A defect pair of a Ta-on-Zr substitution and an Al-on-Zr substitution (Ta_Zr–Al_Zr) in monoclinic ZrO₂ [P2₁/c] (charge +1, spin 1/2, about C1 symmetry, nucleus: Zr with 7 O at 2.04 to 2.31 Å, 2.31 Å from the atom with the most spin) was studied in HSE06 hybrid DFT (remark: a lower, rearranged state exists; the isotropic part is numerically unsure by about 3 MHz; the isotropic part lacks core polarization), where its isotropic ⁹¹Zr hyperfine coupling a equals 8.84 MHz.